formula, space group, system, method, remark, result
HfAl2O5 (amorphous), -, "reaction Al-O + H2 → Al-H + H-O of one molecule with one Al-O bond, single typical site, bond length 1.79 Å, target Al coordination: 4 O, leaving O coordination: 1 Al and 2 Hf, angles to the bond at O: 120°, 128°", rev-vdW-DF2 on r²SCAN+rVV10 geometries, "barely checked against measurements; a learned potential made the glass; other bonds change too; probably about 0.2 eV too low, to judge by coupled cluster on molecules; the search is unsure in glasses with a metal; the attacked bond doesn't fully break", transition-state energy (relative to the free gas and the empty glass) 2.59 eV; activation barrier (from the molecule's lowest state beside the bond) 2.30 eV
"Ti-site co-substituted CaTiO3 perovskite (1 Ga + 1 Ta, 8-f.u. cell)", -, "lowest-energy configuration found, zero stress, space group P1, pseudocubic axes with a ≤ b ≤ c", GGA-PBEsol, "not checked against measurements; the cell is polar, so this may be a frozen ferroelectric's response; includes local shifts around the defects", ionic polarization from formal charges 3.9 μC/cm²
amorphous In-Ga-Zn-O (In:Ga:Zn = 5:1:6), -, "In atom (neighbours O at 2.18, 2.23, 2.24, 2.25 and 2.30 Å; H at 1.77 Å; nearest metal Zn at 2.96 Å; 1.77 Å from the defect) at interstitial H (charge -1; as H on metal; nearest metals In at 1.8 Å, In at 1.9 Å, In at 2.8 Å, Ga at 3.1 Å and In at 3.5 Å)", r²SCAN ΔSCF, "not checked against measurements; a learned potential made the glass; usually not the lowest form at this charge; includes a lasting rearrangement of the glass; without the cell's charged background, about 0.2 eV higher per unit of positive charge", core-level In 3d binding-energy shift (relative to its element's mean in the defect-free film) -0.28 eV
initially clean Cu(111) surface with S at a coverage of 18.2 × 10¹⁴ cm⁻², -, "recoil ejection of S from the surface, PKA: outermost S with 3 S–Cu bonds to the surface, direction: outward normal, cell: 0.66 nm², temperature: 0 K", r²SCAN molecular dynamics, not checked against measurements, outward kinetic energy left to the S once it has escaped (estimated after a recoil of 5.235 eV) 0.04 eV; outward kinetic energy left to the S once it has escaped (estimated after a recoil of 6.855 eV) 1.92 eV
(001)-oriented ferroelectric PbTiO3 film (P4mm) sandwiched between short-circuited VN(001) electrodes, -, "16 cation planes thick, ending in TiO2 below and PbO above, rock-salt VN strained to fit the film, abrupt single-domain model, polarized away from the top interface", spin-polarized r²SCAN+rVV10 on geometries relaxed without spin, "the same calculation in HSE06 missed its lab check; the electrode is strained by up to 5.3%; sensitive to the k-mesh; carriers spilled into the film in r2SCAN+rVV10, so barriers and fields reflect a pinned band edge, not the interface", electron barrier (interface that the polarization points away from) -0.16 eV; electron barrier (interface that the polarization points toward) -0.20 eV; hole barrier (interface that the polarization points away from) 2.17 eV; hole barrier (interface that the polarization points toward) 2.21 eV
bare InP(110), -, "etch step CCl4(g) → CCl3 (near the surface, with no covalent bond to it) + Cl (on 1 In) (CCl4 breaking its C-Cl bond), 1.47 nm² cell", rev-vdW-DF2//r²SCAN+rVV10, not checked against measurements, activation barrier (from the adsorbed state) 0.51 eV; transition-state energy (relative to the separated reactants) 0.10 eV; reverse barrier 0.01 eV; overall barrier (largest rise from any state to a later one) 0.51 eV
tetragonal P4mm BaTiO3(001) ferroelectric capacitor with Pt(001) electrodes under short-circuit boundary conditions, -, "17 cation planes thick, ending in TiO2, fcc Pt strained to fit the film, abrupt single-domain model, with Hf in place of all the outermost cations at its top interface, polarized toward the top interface, at the interface that the polarization points toward", r²SCAN+rVV10, not checked against measurements, areal density of contacts from the film's Hf to the electrode's Pt 25.4 per nm²; shortest length of contacts from the film's Hf to the electrode's Pt 2.93 Å; mean length of contacts from the film's Hf to the electrode's Pt 2.93 Å
free-standing (001) slab of polar orthorhombic (Pca21) Hf0.5Zr0.5O2 with 6 cation layers, -, "polar axis c, Hf and Zr in alternate planes, 1×2 cell, with 2 × (OH⁻ added on the positive face and H⁺ added on the negative face), doped with 1 La for Hf and 1 F for O per 53 Å² cell, dopants in the outermost cation layer at the polarization's positive face", PBEsol on r²SCAN+rVV10 geometries, the same calculation in r2SCAN+rVV10 missed its lab check; includes a lasting rearrangement of the host with the dopants in the middle; includes a rearrangement of a face with the dopants in the middle, segregation energy from the film's middle (negative if favorable) -1.333 eV per La
the gas-phase oxidative addition Rh(C2H4)2(acac) + SiH2Cl2 → Rh(SiH2Cl)(C2H4)2(acac)Cl, -, acac: acetylacetonate, r²SCAN-D4//ωB97X-D3(BJ), the same calculation in ωB97M-V missed its lab check on transition metals' reaction enthalpies, reaction enthalpy at 298 K 17.7 kJ/mol
"near-interface Si dangling bond (3 × N back bonds) with NH2 added, Si3N4 on polar GaN faces", -, "interface 2, GaN (000-1) (N face)/amorphous Si3N4, d = 1.0 Å into the Si3N4", HSE, one site in one model; a metastable level; the glass itself may hold the carrier; a lower structure may be missing; the carrier is trapped on other atoms nearby; this method missed its lab check, transition level above valence band of GaN (+1/0) 0.82 eV
clean (10-10)-oriented GaN surface, -, "N atom (bonded to 3 H, and to Ga of the surface; donating an H bond to N) of intact adsorbed NH3, surface concentration Γ = 1.01 nm⁻²", PBEsol ΔSCF on r²SCAN+rVV10 geometries, "its lab check passed, but had no case like this", "core-level N 1s binding energy (from the vacuum level of the adsorbate-free surface, calibrated to one measured line) 405.64 eV; core-level N 1s binding-energy shift (relative to the substrate's own line) 3.56 eV"
clean β-Ga2O3(010) surface, -, "N atom (bonded to 2 C, and to Ga of the surface) of intact adsorbed pyridine, surface concentration Γ = 0.73 nm⁻²", PBEsol ΔSCF on r²SCAN+rVV10 geometries, "its lab check passed, but had no case like this; the surface is metastable, as it has a lower form; less sure, as electrons probably drifted into a level that the hole pulls down", "core-level N 1s binding energy (from the vacuum level of the adsorbate-free surface, calibrated to one measured line) 406.26 eV"
AlN(0001) with 3/4 ML of F (1 ML = one per top-layer Al atom), -, "surface Al atom (bonded to 3 N, and to N of the adsorbate; 1.7 Å below the adsorbate-free surface's top heavy atom) beside intact adsorbed pyridine, surface concentration Γ = 1.00 nm⁻²", r²SCAN ΔSCF on r²SCAN+rVV10 geometries, "its lab check passed, but had no case like this; the slab has an unscreened polarization field; a bond of the surface opens", final-state (screening) part of the Al 2p3/2 shift (relative to the substrate's own line) 0.12 eV
hydroxylated anatase TiO2(001) surface (4.7 terminal OH/nm²), -, "O atom (in C11H19O2Ti; bonded to C and Ti) of the adsorbed product of the step O-Ti(C5Me5)(OMe)2* + H2O → O-Ti(C5Me5)(OH)(OMe)* + MeOH (earlier: Ti(C5Me5)(OMe)3 binds at O-H and loses OMe as MeOH), surface concentration Γ = 0.78 nm⁻²", HSE06 ΔSCF on r²SCAN+rVV10 geometries, not checked against measurements; the real surface's full reconstruction is left out; the product may have lower forms, core-level O 1s binding-energy shift (relative to O bonded to C and Ti in gaseous Ti(C5Me5)(OMe)3) 0.73 eV
monoclinic HfO2, P21/c, "Zr_Hf–Zr_Hf pair, spin state with total moment 0 μB for defect charge 0 and 1 μB for defect charge -1", HISS, -, mass-weighted displacement ΔQ between the charge states (0/-1) 1.99 amu^½ Å; largest displacement of an atom between the charge states (0/-1) 0.18 Å
2H-MoSe2 (P63/mmc) with F on 6.25% of the Se sites (2.0×10²¹ cm⁻³), -, "bulk layered crystal, periodic array of neutral dopants, at the undoped r2SCAN+rVV10 lattice, site symmetry m, no spin-orbit coupling", LAK on r²SCAN+rVV10 geometries, "not checked against measurements; another form is close in energy, and other methods may prefer it", magnetic moment per dopant 1 μB; magnetic moment on F 0.04 μB; magnetic moment on F's neighbors 1.07 μB